Calculated properties

When N on As's site next to Se on As's site in zinc-blende GaAs (F-43m) (charge 0, spin 1/2, about Cs symmetry, nucleus: Ga with 1 N at 2.04 Å, 2 As at 2.50 Å and 1 Se at 2.70 Å, with the most spin) is calculated with DD-PBE0 on HSE06 geometries (remark: this charge is never the stable one; the cell is far too small for this state; the isotropic part lacks core polarization), the isotropic ⁶⁹Ga hyperfine coupling a is 1031 MHz and the axial ⁶⁹Ga hyperfine coupling b (A∥ = a + 2b) is 0.75 MHz.

When the lithium–lithium complex (Li_Ga–Li_i) in GaN (charge +1, spin 1, about Cs symmetry, nucleus: Ga with 4 N at 1.91 to 2.00 Å and 1 Li at 2.48 Å, 2.0 Å from the atom with the most spin) is calculated with DD-PBE0 on HSE06 geometries (remark: the isotropic part lacks core polarization), the isotropic ⁶⁹Ga hyperfine coupling a is -45.1 MHz and the axial ⁶⁹Ga hyperfine coupling b (A∥ = a + 2b) is 1.45 MHz.

We ran DD-PBE0 on HSE06 geometries on the beryllium–germanium complex (Be_Ga–Ge_Ga) in beta-Ga2O3 (C2/m) (charge +1, spin 1/2, on the Ga site with 4 O at a mean 1.84 Å and the Ga site with 4 O at a mean 1.84 Å, about C1 symmetry, nucleus: Ga with 6 O at 1.91 to 2.12 Å, 2.12 Å from the atom with the most spin) (remark: the isotropic part lacks core polarization) and found that its isotropic ⁶⁹Ga hyperfine coupling a is -42.9 MHz and its axial ⁶⁹Ga hyperfine coupling b (A∥ = a + 2b) is -0.72 MHz.

When the magnesium–hydrogen complex (Mg_Ga–H_i) in GaP (charge -1, spin 1/2, about Cs symmetry, nucleus: Ga with 4 P at 2.32 to 2.37 Å, 7.76 Å from the atom with the most spin) is calculated with HSE06 (remark: this charge is never the stable one; the isotropic part lacks core polarization), the isotropic ⁶⁹Ga hyperfine coupling a is 128 MHz and the axial ⁶⁹Ga hyperfine coupling b (A∥ = a + 2b) is 3.98 MHz.

We ran PBEsol on HSE06 geometries on the lithium–tungsten complex (Li_Zn–W_In) in ZnGaInO4 (P2/m) (Ga and Zn ordered in rows, charge 0, spin 1, on the In site with 6 O at a mean 2.19 Å, about C1 symmetry, nucleus: Ga with 5 O at 1.84 to 2.17 Å, 3.59 Å from the atom with the most spin) (remark: sensitive to the k-mesh; rough, as it's sensitive to the k-mesh; the isotropic part lacks core polarization) and found that its isotropic ⁶⁹Ga hyperfine coupling a is 7.51 MHz and its axial ⁶⁹Ga hyperfine coupling b (A∥ = a + 2b) is 0.58 MHz.

We ran PBEsol on HSE06 geometries on Ga on Al's site next to N on O's site in θ-Al2O3 (C2/m) (charge 0, spin 1/2, on the Al site with 4 O at a mean 1.77 Å and the O site with 3 Al at a mean 1.79 Å, about C1 symmetry, nucleus: Ga with 3 O at 1.82 to 1.86 Å and 1 N at 1.85 Å, part of the defect, 1.85 Å from the atom with the most spin) (remark: the isotropic part lacks core polarization) and found that its isotropic ⁶⁹Ga hyperfine coupling a is -121 MHz and its axial ⁶⁹Ga hyperfine coupling b (A∥ = a + 2b) is 3.41 MHz.